{"compound": "isolated neutral Te–Pb diatomic system", "system": "lowest potential curve found, separated-atom asymptote set to zero", "method": "scalar-relativistic Hartree-Fock", "remark": "not checked against measurements", "E_int at R = 0.4 Å [eV]": 9121.9, "E_int at R = 0.45 Å [eV]": 6419.3, "E_int at R = 0.5 Å [eV]": 4679.9, "E_int at R = 0.6 Å [eV]": 2650.3, "E_int at R = 0.7 Å [eV]": 1551.6, "E_int at R = 0.8 Å [eV]": 948.5}
{"compound": "isolated neutral As–Xe diatomic system", "system": "lowest potential curve found, separated-atom asymptote set to zero", "method": "scalar-relativistic ωB97M-V", "remark": "not checked against measurements", "E_int at R = 0.7 Å [eV]": 875.2, "E_int at R = 0.8 Å [eV]": 534.3, "E_int at R = 0.9 Å [eV]": 332.7, "E_int at R = 1 Å [eV]": 215.2, "E_int at R = 1.1 Å [eV]": 144.3, "E_int at R = 1.2 Å [eV]": 99.00}